Calculated properties

| crystal | case | theory | remark | result |
|---|---|---|---|---|
| amorphous In-Zn oxide (In:Zn = 5:1) | In atom (bonded to 6 O; 3.62 Å from the defect) at interstitial H (charge +1; as a hydroxyl; nearest metals Zn at 2.4 Å, In at 2.7 Å, In at 2.8 Å, In at 3.0 Å and In at 3.5 Å) | HSE06 on r2SCAN geometries | such values missed their lab check, which had only other elements; a learned potential made the glass; the sign means little, as η is near 1 | C_Q (e²qQ/h) of ¹¹⁵In -102 MHz |
| amorphous In-Ga mixed oxide with a molar In-to-Ga ratio of 2:1 | In atom (bonded to 5 O; 3.61 Å from the defect) at an O vacancy (charge +2; the missing O was bonded to 2 In and 1 Ga; nearest metals Ga at 2.0 Å, In at 2.0 Å, In at 2.5 Å, In at 3.4 Å and In at 3.4 Å) | LAK on r2SCAN geometries | such values missed their lab check, which had only other elements; a learned potential made the glass | C_Q (e²qQ/h) of ¹¹⁵In -153 MHz |
| amorphous indium gallium zinc oxide with an atomic ratio of In:Ga:Zn = 2:3:1 | In atom (bonded to 6 O; 3.05 Å from the defect) at interstitial H (charge -1; as H on metal; nearest metals Ga at 1.6 Å, Ga at 2.3 Å, Ga at 2.5 Å, Ga at 2.7 Å and Ga at 3.0 Å) | r2SCAN | such values missed their lab check, which had only other elements; a learned potential made the glass; usually not the lowest form at this charge; the sign means little, as η is near 1 | C_Q (e²qQ/h) of ¹¹⁵In 239 MHz; quadrupole asymmetry parameter η 0.94 |
| amorphous indium gallium zinc oxide with an atomic ratio of In:Ga:Zn = 2:1:1 | In atom (bonded to 6 O; 2.29 Å from the defect) at an O vacancy (charge +2; the missing O was bonded to 1 In and 2 Ga; nearest metals Ga at 1.7 Å, Ga at 2.2 Å, In at 2.3 Å, Zn at 3.1 Å and In at 3.3 Å) | HSE06 on r2SCAN geometries | such values missed their lab check, which had only other elements; a learned potential made the glass; includes a lasting rearrangement of the glass | C_Q (e²qQ/h) of ¹¹⁵In 226 MHz |
| amorphous indium gallium zinc oxide with an atomic ratio of In:Ga:Zn = 2:1:2 | In atom (neighbours O at 2.03, 2.12, 2.27, 2.34 and 2.53 Å; H at 1.80 Å; nearest metal Ga at 3.08 Å; 1.8 Å from the defect) at an O vacancy with one H 3.5 Å away (charge -1; as H on metal; the missing O was bonded to 2 In and 1 Zn; the metals nearest to the vacant site are In at 1.6 Å, Zn at 1.7 Å, Zn at 1.8 Å, In at 3.6 Å and Zn at 4.0 Å) | LAK on r2SCAN geometries | such values missed their lab check, which had only other elements; a learned potential made the glass; metals trap two of the electrons, and in HSE06 such forms are almost never as stable as charge +1 | C_Q (e²qQ/h) of ¹¹⁵In -367 MHz; quadrupole asymmetry parameter η 0.29 |
| amorphous In-Zn mixed oxide with a molar In-to-Zn ratio of 2:1 | In atom (bonded to 6 O; 3.41 Å from the defect) at an O vacancy (charge 0; the missing O was bonded to 3 In and 1 Zn; nearest metals In at 2.0 Å, In at 2.1 Å, In at 2.5 Å, Zn at 2.8 Å and In at 3.0 Å) | HSE06 on r2SCAN geometries | such values missed their lab check, which had only other elements; a learned potential made the glass; it may ionize in a larger cell | C_Q (e²qQ/h) of ¹¹⁵In -170 MHz |
| amorphous In-Ga-Zn oxide (In:Ga:Zn = 5:1:3) | In atom (bonded to 5 O; 2.83 Å from the defect) at an O vacancy holding one H (charge -1; as H on metal; the missing O was bonded to 2 In and 2 Zn; nearest metals In at 1.7 Å, In at 2.0 Å, Zn at 2.3 Å, Zn at 2.9 Å and Ga at 3.6 Å) | LAK on r2SCAN geometries | such values missed their lab check, which had only other elements; a learned potential made the glass; it may ionize in a larger cell; metals trap two of the electrons, and in HSE06 such forms are almost never as stable as charge +1 | C_Q (e²qQ/h) of ¹¹⁵In 248 MHz |
| amorphous indium gallium zinc oxide with an atomic ratio of In:Ga:Zn = 4:1:1 | In atom (bonded to 6 O at 2.11 to 2.29 Å), sample 6, generated by quenching, no defect introduced | HSE06 on r2SCAN geometries | such values missed their lab check, which had only other elements; a learned potential made the glass | C_Q (e²qQ/h) of ¹¹⁵In 117 MHz |
| amorphous In-Ga mixed oxide with a molar In-to-Ga ratio of 1:1 | In atom (bonded to 6 O at 2.12 to 2.33 Å), sample 6, generated by quenching, no defect introduced | HSE06 on r2SCAN geometries | such values missed their lab check, which had only other elements; a learned potential made the glass; the sign means little, as η is near 1 | C_Q (e²qQ/h) of ¹¹⁵In 163 MHz |
| amorphous indium gallium zinc oxide with an atomic ratio of In:Ga:Zn = 3:2:1 | In atom (bonded to 4 O; 3.83 Å from the defect) at interstitial H (charge -1; as a hydroxyl; nearest metals Ga at 2.3 Å, Ga at 2.6 Å, Zn at 2.6 Å, Ga at 2.7 Å and In at 2.9 Å) | HSE06 on r2SCAN geometries | such values missed their lab check, which had only other elements; a learned potential made the glass; it may ionize in a larger cell; metals trap two of the electrons, and in HSE06 such forms are almost never as stable as charge +1 | C_Q (e²qQ/h) of ¹¹⁵In -190 MHz |
| amorphous In-Zn mixed oxide with a molar In-to-Zn ratio of 1:3 | In atom (bonded to 6 O; to 5 O without the defect; 3.59 Å from the defect) at an O vacancy holding one H (charge -1; as H on metal; the missing O was bonded to 3 In and 1 Zn; nearest metals In at 1.6 Å, In at 2.0 Å, Zn at 2.3 Å, In at 2.7 Å and In at 3.6 Å) | LAK on r2SCAN geometries | such values missed their lab check, which had only other elements; a learned potential made the glass; it may ionize in a larger cell; metals trap two of the electrons, and in HSE06 such forms are almost never as stable as charge +1; the sign means little, as η is near 1 | C_Q (e²qQ/h) of ¹¹⁵In -219 MHz |
| amorphous In-Ga-Zn oxide (In:Ga:Zn = 2:1:3) | In atom (bonded to 6 O; 3.56 Å from the defect) at interstitial H (charge +1; as a hydroxyl; nearest metals Zn at 2.4 Å, In at 2.5 Å, Zn at 2.7 Å, In at 2.7 Å and Ga at 3.0 Å) | LAK on r2SCAN geometries | such values missed their lab check, which had only other elements; a learned potential made the glass; includes a lasting rearrangement of the glass | C_Q (e²qQ/h) of ¹¹⁵In 285 MHz |